CaLa2C in #164 by r²SCAN → resistivity × MFP, worst axis 33.4 ×10⁻¹⁶ Ω m²
Sc4CN in C2/m by r²SCAN → resistivity × MFP, worst axis 85.9 ×10⁻¹⁶ Ω m²
La2VN3 in #15 by r²SCAN → resistivity × MFP, worst axis 108 ×10⁻¹⁶ Ω m²
CrMnFeGe in #119 by r²SCAN → resistivity × MFP, worst axis 26.8 ×10⁻¹⁶ Ω m², degree of spin polarization of the current -43 %
La3PdGe3 in #44 by r²SCAN → resistivity × MFP, worst axis 368 ×10⁻¹⁶ Ω m²
La4Mg3Al in #123 by r²SCAN → resistivity × MFP, worst axis 56.9 ×10⁻¹⁶ Ω m²
NiPt3 in #187 by r²SCAN → resistivity × MFP, worst axis 14.4 ×10⁻¹⁶ Ω m², degree of spin polarization of the current 15 %
MgNb2Se4 in #12 by r²SCAN → resistivity × MFP, worst axis 100 ×10⁻¹⁶ Ω m²
Y4PtBi in #11 by r²SCAN → resistivity × MFP, worst axis 168 ×10⁻¹⁶ Ω m²
(O2)RhF5 in #12 by r²SCAN+rVV10 → resistivity × MFP, worst axis 99.3 ×10⁻¹⁶ Ω m², degree of spin polarization of the current 98 %
La2Y2Ge2N in #139 by r²SCAN → resistivity × MFP, worst axis 478 ×10⁻¹⁶ Ω m²
Ba4RhS in C2/m by r²SCAN+rVV10 → resistivity × MFP, worst axis 125 ×10⁻¹⁶ Ω m²
SrY2Ru in #123 by r²SCAN → resistivity × MFP, worst axis 408 ×10⁻¹⁶ Ω m²
SrCa2Al2 in #12 by r²SCAN → resistivity × MFP, worst axis 43.3 ×10⁻¹⁶ Ω m²
Ba4PdN in #12 by r²SCAN+rVV10 → resistivity × MFP, worst axis 325 ×10⁻¹⁶ Ω m²
Y4C2O in #74 by r²SCAN → resistivity × MFP, worst axis 76.9 ×10⁻¹⁶ Ω m², degree of spin polarization of the current -11 %
SrY in #129 by r²SCAN → resistivity × MFP, worst axis 70.6 ×10⁻¹⁶ Ω m², degree of spin polarization of the current -37 %
YZr3 in P-6m2 by r²SCAN → resistivity × MFP, worst axis 31.8 ×10⁻¹⁶ Ω m²
LiSr8 in #139 by r²SCAN → resistivity × MFP, worst axis 64.1 ×10⁻¹⁶ Ω m²
ordered Ba2Mg0.5Cd0.5 in #123 by r²SCAN → resistivity × MFP, worst axis 140 ×10⁻¹⁶ Ω m²
TiV2Ru3 in #123 by r²SCAN → resistivity × MFP, worst axis 19.9 ×10⁻¹⁶ Ω m², degree of spin polarization of the current -20 %
Na2LaCeSn2 in #187 by r²SCAN → resistivity × MFP, worst axis 186 ×10⁻¹⁶ Ω m²
Ba2P in Cmce by r²SCAN+rVV10 → resistivity × MFP, worst axis 659 ×10⁻¹⁶ Ω m²
Y2GaGe in P21/m by r²SCAN → resistivity × MFP, worst axis 144 ×10⁻¹⁶ Ω m²
Ca2Cu in C2/m by r²SCAN → resistivity × MFP, worst axis 29.2 ×10⁻¹⁶ Ω m²
Ba6PtS in R-3 by r²SCAN → resistivity × MFP, worst axis 121 ×10⁻¹⁶ Ω m², degree of spin polarization of the current 19 %
Ba6IrO2 in #12 by r²SCAN+rVV10 → resistivity × MFP, worst axis 425 ×10⁻¹⁶ Ω m²
MoNiAsO in #59 by r²SCAN → resistivity × MFP, worst axis 39.7 ×10⁻¹⁶ Ω m²
BaSr2Al2 in Cmc21 by r²SCAN+rVV10 → resistivity × MFP, worst axis 137 ×10⁻¹⁶ Ω m²
Sr2Ca in #164 by r²SCAN → resistivity × MFP, worst axis 226 ×10⁻¹⁶ Ω m², degree of spin polarization of the current 52 %
Ca4GeP in #123 by r²SCAN → resistivity × MFP, worst axis 61.9 ×10⁻¹⁶ Ω m²
LaYGaGe in Amm2 by r²SCAN → resistivity × MFP, worst axis 111 ×10⁻¹⁶ Ω m²